At the HISS level, Os replacing Hf in m-HfO$_{2}$ (overall spin moment 3 μB when the defect charge is +1, 2 μB when it is 0) (remark: this method missed its lab check) shows a transition level above valence band (+1/0) of 3.05 eV and a transition level below conduction band (+1/0) of 3.52 eV.
According to r2SCAN, O on C's site next to interstitial O in 4H-SiC (P63mc) (in its lowest form at each charge) (remark: its two charges lie on unlike sites or axes; one charge would lose its carrier to a band; not checked against measurements) has a transition level above valence band (+2/0) of -0.03 eV, a pressure coefficient of the transition level's height above the valence band (+2/0) of 3 meV/GPa and a pressure coefficient of the transition level's depth below the conduction band (+2/0) of -1 meV/GPa.